First-principles data

## dissociation of adsorbed CH3CH(CH3)OH into adsorbed CH3CH(CH2)OH and H on Ru(0001) with 1.3 preadsorbed ethylbenzene molecules per nm², 1.59 nm² cell, PhEt: ethylbenzene
rev-vdW-DF2 results
breaking C-H bond distance at the TS: 1.50 Å
magnitude of the imaginary vibrational wavenumber at the saddle point, slab kept rigid: 966 cm-1
net Bader charge of the adsorbate at the transition state: -0.19 e
ZPE difference between transition state and initial state: -0.16 eV

## reaction (EtCp)* → cyclo[C(CHCH3)CHCHCHCH]* + H* on Co/Si-terminated CoSi2(110)
rev-vdW-DF2 results
breaking C-H bond distance at the TS: 1.54 Å
magnitude of the imaginary vibrational wavenumber at the saddle point, slab kept rigid: 728 cm-1
net Bader charge of the adsorbate at the transition state: -2.31 e
ZPE difference between transition state and initial state: -0.12 eV